First-principles data

## Zr2InAl (I-4m2), titanium dopant on a zirconium site (Ti(Zr)) (site 1 of 2), 1 of 18 replaced
GGA-PBEsol results
D(E) averaged from about 0.4 eV below to about 0.4 eV above E_F: 0.645 states/eV per atom

## Ba2CuO3 (Immm), nitrogen dopant on an oxygen site (N(O)) (next to 2 Cu), 1 of 15 replaced
HSE results
D(E) averaged from about 0.4 eV below to about 0.4 eV above E_F: 0.010 states/eV per atom

## NiRhAgCu3 (I4/mmm)
GGA-PBEsol results
D(E) averaged from about 0.4 eV below to about 0.4 eV above E_F: 1.110 states/eV per atom
near-E_F spin polarization: -18.47 %
maximum site-projected spin moment: 0.377 Bohr magnetons
mixing energy relative to Rh2AgCu3 and Ni2AgCu3 in the P4/mmm structure: 4.820 meV/atom

## Ag3Zn3Al2 (C2/m), (010) surface, 11.4 Å film
r²SCAN results
D(E) averaged from about 0.2 eV below to about 0.2 eV above E_F: 0.320 states/eV per atom

## NaNpCO5 (Pmn21), (100) surface, 7.3 Å film
HISS results
calculated energy band gap: 0.59 eV

## PuIn(110) surface (P4/mmm), t_film = 6.6 Å
GGA-PBEsol results
workfunction: 3.59 eV

## V3Se4 (C2/m)
SCAN results
remark: doubtful: it includes the strain energy of another functional's geometry
heat of formation: -0.90 eV per atom

## Sr3PbTe4 (P4/mmm), (110) surface, 9.8 Å film
r²SCAN+rVV10 results
electron affinity (EA): 3.00 eV

## Pd3Al (Pm-3m)
PBEsol+DMFT results
maximum long-time d-shell magnetic moment in the paramagnetic phase: 0.039 Bohr magnetons
largest instantaneous d-shell magnetic moment: 0.697 Bohr magnetons
quasiparticle mass enhancement: 1.068

## CaIr2RhAl4 (R-3m), ruthenium dopant on an iridium site (Ru(Ir)), with 25% ruthenium
SOGGA11 results
D(E) averaged from about 0.4 eV below to about 0.4 eV above E_F: 0.263 states/eV per atom

## TaNbW6S12Se4 (Imm2)
SG4 results
remark: doubtful: it includes the strain energy of another functional's geometry
heat of formation: -0.84 eV per atom

## La2PdGa10 (I4/mmm)
r²SCAN results
heat of formation: -0.59 eV per atom

## Sc6In2O(111) surface (Fm-3m), t_film = 20.5 Å
SevenNet-l3i5 (machine-learned potential) results
specific surface energy: 0.90 J/m2

## Y6RuSb2(10-10) surface (P-62m), t_film = 14.1 Å
HSE results
remark: doubtful: it includes the strain energy of another functional's geometry
specific surface energy: 0.79 J/m2

## CaTi2O4-type FeCr2O4, neutral hydrogen interstitial defect (H(i)), supercell of 42 atoms
GGA-PBEsol results
D(E) averaged from about 0.4 eV below to about 0.4 eV above E_F: 0.462 states/eV per atom
near-E_F spin polarization: -0.43 %
total spin moment per cell: 0.360 Bohr magnetons
maximum site-projected spin moment: 3.301 Bohr magnetons

## Ru2IrSi3 (P4/mmm), (101) surface, 8.4 Å film
r²SCAN+SOC results
remark: doubtful: it includes the strain energy of another functional's geometry
specific surface energy: 1.82 J/m2